Simulation summary

We ran HSE06 on the Br-decorated •Si≡Si_3 center in the near-interface region of a HfO2/Si(001) stack (0.6 Å into the Si from interface 1, the upper (001) face of Si against HfO2) (remark: one site in one model; the site was built around H, so may be tight; a lower structure may be missing; not checked against measurements) and found that its Br binding energy at fixed charge state q = 0 (free-atom reference, positive = bound) is 2.18 eV, its BE relative to gas-phase atomic Br (E_F = (E_C + E_V)/2 of Si, positive = favorable binding) is 2.18 eV and its binding energy referenced to a single Br atom in vacuum (n-type limit with E_F at the Si CBM, positive for exothermic binding) is 1.90 eV.

When a Si dangling bond (backed by three Si) with added Br near the interface of SiO2 on Si0.75Ge0.25(001) strained to Si (0.8 Å into the Si0.75Ge0.25 from interface 2) is calculated with HISS (remark: one site in one model; the site was built around H, so may be tight; a lower structure may be missing; not checked against measurements), the Br binding energy at fixed charge state q = 0 (free-atom reference, positive = bound) is 2.46 eV, the energy cost of removing the bound Br as a free atom with the Fermi energy at the valence band edge E_v of Si0.75Ge0.25 is 2.46 eV, the Br removal energy referenced to the free atom at E_F = (E_c + E_v)/2 of Si0.75Ge0.25 (positive if bound) is 2.46 eV and the Br removal energy referenced to the free atom at E_F = E_v + E_g of Si0.75Ge0.25 (positive if bound) is 2.29 eV.

When a Si dangling bond (backed by two O and one Si) with added Br near the interface of SiO2 on Si(001) (model 2) (0.9 Å into the amorphous SiO2 from interface 1) is calculated with HISS (remark: one site in one model; a nearby site is lower; a lower state of another sort isn't counted; the site was built around H, so may be tight; a lower structure may be missing; its depth differs with its charge; not checked against measurements), the Br binding energy at fixed charge state q = 0 (free-atom reference, positive = bound) is 3.61 eV.